Simulation summary

With r2SCAN+rVV10 + harmonic transition-state theory on rescaled r2SCAN geometries and vibrations, we obtain for S migration by the interstitial mechanism in MoN (Pnma) (at rest S takes a site of N and pushes that atom out, in the fastest direction, along [010], under 1 bar of S2, as if the solution stayed dilute and no compound formed) (remark: not checked against measurements; the defect's cell may have distorted, which slightly raises its energy; the small cell strains the interstitial, raising its energy; the barrier along one axis is at rougher settings; a lower path may have been missed) a log10 of the permeability in atoms/(m s) (100 °C) of -90.3, a log10 of the permeability in atoms/(m s) (400 °C) of -42.5 and a log10 of the permeability in atoms/(m s) (800 °C) of -20.3.
With PBE0-D3(BJ)/SMD//B3LYP-D4, we obtain for the aqueous cleavage of the Si-O bond of Si(OSiH3)(CH3)2-OSiH3 (a cluster model of a low-k organosilicate) by F⁻ with NH4⁺ (3 further explicit waters, etchant at 1 mol/L, its parts already together, associative path) (remark: this method missed its lab check) a Gibbs energy of the reactant complex relative to the separated reactants (25 °C) of 33.5 kJ/mol, a Gibbs energy of the first transition state relative to the separated reactants (Si-F forms, 25 °C) of 70.2 kJ/mol, a Gibbs energy of the intermediate relative to the separated reactants (adduct, 25 °C) of 68.4 kJ/mol, a Gibbs energy of the second transition state relative to the separated reactants (Si-O breaks, 25 °C) of 80.8 kJ/mol and a Gibbs energy of the product complex relative to the separated reactants (25 °C) of 51.3 kJ/mol.
With r2SCAN meta-GGA, we obtain for an Os_{Ti} center in rutile TiO2 (#136) (net spin 1 μB at charge +3 and 2 μB at charge +2) (remark: depends on the cell's size; the host also self-traps holes; such energies were too low in their lab check) a vertical emission energy if radiative (hole capture at charge +2) of 0.13 eV and a vertical photoionization energy (hole release from charge +3) of 1.38 eV.
With harmonic transition-state theory on r2SCAN+rVV10//rev-vdW-DF2, we obtain for the reaction HI* → H* + I* on Ir(111) precovered with 1.9 (MeCp) per nm² (1.61 nm² cell) (remark: the same calculation in rev-vdW-DF2 missed its lab check on clean surfaces' barriers; any barrier to entering the layer is left out; the saddle is mainly another motion than the bond's breaking) a log10 of the reaction probability per collision from the gas (300 °C, if the layer doesn't block it) of 0.0.
Calculations on a Cu_{Hf} center in HfSiO4 (#141) (charge 0, spin 3/2, about Cs symmetry, nucleus: Cu with 6 O at 1.98 to 2.18 Å, part of the defect and with the most spin) with HSE06 hybrid DFT (remark: not checked against measurements; a lower, rearranged state exists; the ground state is unsure) yield a quadrupole coupling eQVzz/h of ⁶³Cu of -8.10 MHz and a field-gradient asymmetry η of 0.46.
With ωB97X-D3(BJ), we obtain for the entrance-channel complex of the gas-phase WH2Cl3 + BH3 → WH3Cl2 + BH2Cl exchange reaction (doublet) a W-B distance (additional bond between the two reactants) of 2.11 Å, a W-B Mayer bond order (additional bond between the two reactants) of 0.61, a W-H distance (additional bond between the two reactants) of 1.93 Å, a W-H Mayer bond order (additional bond between the two reactants) of 0.31, a H-B distance (additional bond between the two reactants) of 1.28 Å and a H-B Mayer bond order (additional bond between the two reactants) of 0.64.
With LAK on r2SCAN geometries, we obtain for an O atom (bonded to 2 In and 1 Ga; 3.56 Å from the defect) at interstitial H (charge -1; as H on metal; nearest metals In at 1.8 Å, In at 2.0 Å, In at 3.0 Å, In at 3.4 Å and Ga at 3.5 Å) in amorphous In-Ga oxide (In:Ga = 2:1) (remark: such values missed their lab check; a learned potential made the glass; usually not the lowest form at this charge; includes a lasting rearrangement of the glass) a quadrupole coupling C_Q of ¹⁷O of 4.82 MHz.
Calculations on the reaction CH3OH* → CH3O* + H* on Ru(0001) precovered with 11.8 O per nm² (1.02 nm² cell) with RPBE//rev-vdW-DF2 (remark: not checked against measurements) yield a reaction energy (each species adsorbed separately) of 0.64 eV.